First-principles data

Formula, Symmetry, System, Method, Volume per atom [A^3/atom]
InRuO3 (indium ruthenium oxide), C2/c, -, DFT (r2SCAN), 12.0
NiCu6Sn intermetallic, Pmmn, no spin, DFT (r2SCAN), 12.7
NiCoMoS4 (nickel cobalt molybdenum sulfide), P3m1, -, r²SCAN+rVV10, 15.4
YCu3Ge2 (yttrium copper germanide), P4/nmm, -, DFT (r2SCAN), 15.8